| formula | symmetry | method | result |
|---|---|---|---|
| Ba2Au6InSi | R-3m | DFT (r2SCAN) | principal EFG component Vzz at the Au site -19.1 ×10²¹ V/m²; EFG asymmetry (Au) 0.11 |
| Nb3V3Ir2 | R32 | DFT (r2SCAN) | EFG asymmetry (V) 0.79 |
| NdSe2 | P4/nmm | DFT (r2SCAN) | T_vis of a 10 nm film 72 % |
| Ba2PtCu | P2_1/m | DFT (r2SCAN) | principal EFG component Vzz at the Pt site 16.5 ×10²¹ V/m²; EFG asymmetry (Pt) 0.53 |
| TiTa2O6 | P-1 | DFT (r2SCAN) | total magnetic moment per atom 0.1 μB/atom |
| CoPdZn2 | P4/mmm | r2SCAN+SOC | MAE/V -0.68 MJ/m³; magnetic anisotropy energy (MAE) -0.22 meV per magnetic atom |
| La8RhIr3Au3 | R-3m | DFT (r2SCAN) | principal EFG component Vzz at the Ir site -4.27 ×10²¹ V/m²; EFG asymmetry (Ir) 0.00; abs(CQ) for Ir 84.2 MHz; maximum iridium nuclear quadrupole resonance (NQR) frequency 42.1 MHz; principal EFG component Vzz at the Au site -2.19 ×10²¹ V/m²; EFG asymmetry (Au) 0.10 |
| V2FePt8 | C2/m | DFT (r2SCAN) | EFG asymmetry (V) 0.23 |
| Na2MgPaSe4 | P2/m | r2SCAN+rVV10 | cell volume per atom 25 A^3/atom |
| CaNi2(O2)(PO4)2 | Fddd | r2SCAN+U | DOS at the Fermi level 0.25 per eV per atom |
| NpNCl | R-3m | r2SCAN+rVV10 | per-atom electron population of the occupied Np(6d) states 1.6; occupied Np 6d band center relative to the valence band maximum -3.97 eV; per-atom electron population of the occupied Np(5f) states 3.8; occupied Np 5f band center relative to the valence band maximum -1.26 eV; per-atom electron population of the occupied N(2p) states 3.7; occupied N 2p band center relative to the valence band maximum -3.28 eV |
| MnIr2Ga4 | R-3m | r2SCAN+SOC | manganese orbital moment m_orb for S ∥ c 0.037 μ_B; iridium orbital moment m_orb for S ∥ c 0.000 μ_B; Mn orbital moment for magnetization along the a axis 0.036 μ_B; Ir orbital moment for magnetization along the a axis 0.008 μ_B |